Simulation summary

crystal & space group & system & experimental value & theory & remark & surface energy [J/m2] \\
\hline
Ga2BAs3 & P3m1 & (11-20) surface, 7.7 Å film & - & PET-OMat-S+D3(BJ) (machine-learned potential) & - & 0.68 \\
zinc-blende CdO & - & (110) surface plane, 5.4 Å film & CdO (Fm-3m): mean surface energy = 0.5 J/m² (rough surface enthalpy from heat of dissolution of powder, heat of solution calorimetry) & PBE+SOC & doubtful: it includes the strain energy of another functional's geometry & 0.91 \\
FePtSi2 & P21 & (001) surface, 14.1 Å film & - & PBE & doubtful & 1.51 \\
TiMoSi2 & Pmn21, #31 & (100) surface plane, 3.9 Å film & - & PBE & doubtful: it includes the strain energy of another functional's geometry & 1.94 \\
W3Mo4 & C2/m, #12 & (001) surface plane, 10.5 Å film & - & PET-MAD-S 1.6 (machine-learned potential) & - & 3.36 \\
Cu2TlSe2 & I4/mmm, #139 & (101) surface plane, 3.7 Å film & - & PBEsol & - & 0.38 \\
Te & P3121 & (0001) surface, 10.0 Å film & - & r2SCAN & - & 0.38 \\
CaF2-type CoSi2 & - & (110) surface plane, 7.6 Å film & - & PBEsol & doubtful: it includes the strain energy of another functional's geometry & 2.00 \\
YHfCoNi & Pmc21, #26 & (010) surface plane, 15.4 Å film & - & PET-MAD-S 1.6 (machine-learned potential) & - & 1.59 \\
L11 PtCu & R-3m, #166 & (11-20) surface plane, 9.6 Å film & - & EAM (force field) & - & 2.61 \\
InAlPSb & P3m1, #156 & (11-20) surface plane, 8.5 Å film & - & SevenNet-0 (machine-learned potential) & - & 0.28 \\
CeNi2As2 & I4/mmm, #139 & (100) surface plane, 8.0 Å film & - & PBEsol & - & 1.44 \\
Cd2Zn3S5 & R3m, #160 & (11-20) surface plane, 3.9 Å film & - & PBE+D3(BJ) & doubtful: it includes the strain energy of another functional's geometry & 0.48 \\
HfTiSi2 & Pmc21, #26 & (010) surface plane, 5.1 Å film & - & PET-OMAD-S (machine-learned potential) & - & 2.36 \\
tetragonal scheelite BiVO4 & I41/a, #88 & (001) surface plane, 11.6 Å film & - & r2SCAN & - & 0.46 \\
CsGeBr2Cl & Cm, #8 & (010) surface plane, 4.0 Å film & - & PBE+D3(BJ) & - & 0.23 \\
TaIrSi & Pnma, #62 & (010) surface plane, 7.6 Å film & - & r2SCAN & doubtful: it includes the strain energy of another functional's geometry & 3.03 \\
SrGe2 & P-3m1 & (11-20) surface, 8.4 Å film & - & r2SCAN & - & 0.67 \\
rock-salt HfN & Fm-3m & (001) surface, 9.1 Å film & - & PBEsol & doubtful: it includes the strain energy of another functional's geometry & 1.82 \\
NbW2 & I4/mmm, #139 & (100) surface plane, 4.8 Å film & - & PBE & - & 3.60 \\
TaMnIrAl & F-43m, #216 & (110) surface plane, 8.5 Å film & - & PBE & doubtful: it includes the strain energy of another functional's geometry & 2.52 \\
Fe3Sn & Fm-3m & (110) surface, 6.3 Å film & - & LDA & doubtful: it includes the strain energy of another functional's geometry & 2.09 \\
TaNbC2 & P4/mmm, #123 & (110) surface plane, 8.9 Å film & - & PBEsol & - & 1.77 \\
WTiO4 & Cmmm & (100) surface, 13.3 Å film & - & CHGNet 0.3.0 (machine-learned potential) & - & 0.63 \\